When the (010) surface of Ba2ZnSn in P21/m (12.0 Å film) is calculated with DFT-PBEsol, the VBM depth below vacuum is 2.66 eV.
We ran DFT-HSE06 on the (111) surface of Cs$_{2}$PoI$_{6}$ in Fm$\bar{3}$m, no. 225 (20.3 Å thick) and found that its theoretical E$_{g}$ (direct) is 2.555 eV.
We ran DFT-PBEsol on O-site N (N_O) in Ba2LaRuO6 in R-3 (1 in 18) (remark: not the ground state) and found that its theoretical occupied-unoccupied gap is 0.016 eV.
We ran DFT-HSE06 on Ca on the Sr site in SrMg$_{11}$Pt in C2/m, no. 12 (1 of 4 replaced) and found that its ΔE$_{sub}$ is 0.11 eV.